Computed values

When Al2 Co1 Ni1 (P4/mmm, no. 123) is calculated with r2SCAN (remark: doubtful: it includes the strain energy of another functional's geometry), the ΔH$_f$ is -0.61 eV/atom.